Calculated properties

| Crystal | Space group | System | Method | Remark | Result |
|---|---|---|---|---|---|
| wurtzite gallium nitride | - | (Mn_Ga + V_Ga) complex, charge +1, spin 2, about C1 symmetry, nucleus: Mn with 4 N at 1.68 to 1.86 Å, part of the defect and with the most spin | DD-PBE0 on HSE06 geometries | not checked against measurements; a state with opposed spins is lower; the ground state is unsure | quadrupole coupling eQVzz/h of ⁵⁵Mn -29.4 MHz |
| rutile SnO2 | P42/mnm | Mn on Sn's site, charge 0, spin 3/2, about D2h symmetry, nucleus: Mn with 6 O at 1.94 to 1.96 Å, part of the defect and with the most spin | DFT-HSE06 | not checked against measurements | quadrupole coupling eQVzz/h of ⁵⁵Mn -7.71 MHz; field-gradient asymmetry η 0.83 |
| germanium-I | - | Mn_Ge, at the measured lattice, charge -2, spin 5/2, about Td symmetry, nucleus: Mn with 4 Ge at 2.45 to 2.46 Å, part of the defect and with the most spin | r2SCAN on HSE06 geometries | not checked against measurements | quadrupole coupling eQVzz/h of ⁵⁵Mn 0.00 MHz |
| zinc-blende SiGe | - | Mn_Si, an ordered alloy, charge +1, spin 1, about Td symmetry, nucleus: Mn with 4 Ge at 2.51 Å, part of the defect and with the most spin | PBEsol on HSE06 geometries | not checked against measurements; may be spin-contaminated | quadrupole coupling eQVzz/h of ⁵⁵Mn 0.00 MHz |
| beta-gallium oxide | - | Mn_Ga, charge -1, spin 5/2, on the Ga site with 6 O at a mean 2.00 Å, about Cs symmetry, nucleus: Mn with 6 O at 2.06 to 2.25 Å, part of the defect and with the most spin | PBEsol on HSE06 geometries | not checked against measurements | quadrupole coupling eQVzz/h of ⁵⁵Mn 20.5 MHz |